First-principles data

Mg<sub>2</sub>Pd<sub>2</sub>Sn [Immm]; BEEF-vdW; formation energy -0.5 eV/atom
Ta3Ir [Pm-3n]; PET-OMAD-S (machine-learned potential); shear modulus (Hill average) 116.2 GPa; Young's modulus (Hill average) 299.6 GPa; elastic constant C11 451.0 GPa; elastic constant C12 129.7 GPa; elastic constant C44 93.37 GPa; Poisson's ratio (Hill average) 0.289